DFT results

With r²SCAN, we obtain for Al3Ge2Y3 [Cmcm, no. 63] an Im ε_inter at ħω = 0.5 eV of 35, an Im ε_inter at ħω = 0.75 eV of 30, an Im ε_inter at ħω = 1 eV of 28, an Im ε_inter at ħω = 1.25 eV of 24, an Im ε_inter at ħω = 1.5 eV of 21 and an Im ε_inter at ħω = 2 eV of 22.

Calculations on Ag2RhSc3 [Cmmm, no. 65] with r²SCAN yield an ε1 at 633 nm of -3.3 and an optical dielectric constant (imaginary part, 633 nm) of 7.1.

Calculations on Tl3Mg2SnCl9 [P-3m1] with r2SCAN+rVV10 yield an electron density-of-states effective mass of 1.1 m₀, an effective density of states for electrons at T = 300 K of 2.7e+19 per cm³, an energy of the next conduction band above the lowest one of 0.16 eV, a hole effective mass mp* of 3.1 m₀, a m*_DOS,h of 6.0 m₀ and a valence band effective density of states Nv at 300 K of 3.7e+20 per cm³.

Calculations on GePd4 [P-1, no. 2] with r²SCAN yield an elastic stiffness C45 of -1.3 GPa, an elastic stiffness C46 of 10.8 GPa and an elastic stiffness C56 of -2.4 GPa.

With r²SCAN, we obtain for As2MgNi4 [P42/mnm, no. 136] an Im ε_inter at ħω = 0.5 eV of 104, an Im ε_inter at ħω = 0.75 eV of 62, an Im ε_inter at ħω = 1 eV of 49, an Im ε_inter at ħω = 1.25 eV of 27, an Im ε_inter at ħω = 1.5 eV of 19 and an Im ε_inter at ħω = 2 eV of 14.

Calculations on As2Ba2O10Pu [C2/m, no. 12] with r2SCAN shifted to the HSE06 gap yield a long-wavelength limit of the optical refractive index n∞ of 1.77, an ε∞ of 3.15, a n at 589 nm of 1.80, a long-wavelength Δn of 0.115, a birefringence at a wavelength of 589 nm of 0.110 and an Abbe coefficient of 35.

With r2SCAN+rVV10, we obtain for C10H5Ag2N3O4 [Cc, no. 9] an elastic stiffness C44 of 26.5 GPa, an elastic stiffness C55 of 37.4 GPa, an elastic stiffness C66 of 21.1 GPa, an elastic stiffness C15 of 41.5 GPa, an elastic stiffness C25 of 11.5 GPa and an elastic stiffness C35 of 24.1 GPa.

With r²SCAN, we obtain for AmO8RbW2 [C2/c, no. 15] an E_hull of 0.0 meV per atom, a cohesive energy of 6.11 eV/atom, a theoretical density of 8.19 g/cc and a ΔEf with SOC of -2.633 eV/atom.

With r²SCAN, we obtain for 119Sn Mössbauer spectroscopy of GaPd14Sn [P4/mmm, no. 123] a Sn Mössbauer isomer shift with respect to CaSnO3 or SnO2 of 1.43 mm/s, a Sn quadrupole splitting of 0.22 mm/s, a main component Vzz of the EFG tensor at Sn of -2.62 ×10²¹ V/m² and an electric field gradient asymmetry η at the tin nucleus of 0.00.

With r²SCAN, we obtain for La8RhAu5 [I-4] a worst-axis ρ0λ of 32.8 ×10⁻¹⁶ Ω m².

With r²SCAN, we obtain for Ag2Al7La2Sr [R-3m, no. 166] an Im ε_inter at ħω = 0.5 eV of 42, an Im ε_inter at ħω = 0.75 eV of 38, an Im ε_inter at ħω = 1 eV of 35, an Im ε_inter at ħω = 1.25 eV of 34, an Im ε_inter at ħω = 1.5 eV of 36 and an Im ε_inter at ħω = 2 eV of 28.

With r²SCAN, we obtain for CsNpO4 [P4/mmm, no. 123] an electron density-of-states effective mass of 16 m₀, an effective density of states for electrons at T = 300 K of 1.6e+21 per cm³, an energy of the next conduction band above the lowest one of 0.00 eV, a hole effective mass mp* of 2.2 m₀, a m*_DOS,h of 2.3 m₀ and a valence band effective density of states Nv at 300 K of 9e+19 per cm³.

With HSE06, we obtain for Br5ClLa2 [Pm, no. 6] a calculated smallest direct gap of 4.72 eV, a calculated Eg^SOC of 4.56 eV and a calculated minimum direct band gap with spin-orbit coupling of 4.56 eV.

With r²SCAN, we obtain for Al3Ni4Si [P4/mmm, no. 123] a Ni 3d projected DOS at the Fermi level (states/eV per Ni atom) of 0.36, an Al 3p projected DOS at the Fermi level (states/eV per Al atom) of 0.22 and a Si 3p projected DOS at the Fermi level (states/eV per Si atom) of 0.19.

Calculations on C6H11N2O4P [P-1, no. 2] with r2SCAN+rVV10 yield an elastic stiffness C44 of 8.3 GPa, an elastic stiffness C55 of 4.3 GPa, an elastic stiffness C66 of 4.5 GPa, an elastic stiffness C14 of 1.7 GPa, an elastic stiffness C15 of 3.9 GPa and an elastic stiffness C16 of 0.0 GPa.

With r²SCAN, we obtain for MoNbTiV [F-43m, no. 216] an elastic stiffness C11 of 271 GPa, an elastic stiffness C12 of 112 GPa and an elastic stiffness C44 of 47.0 GPa.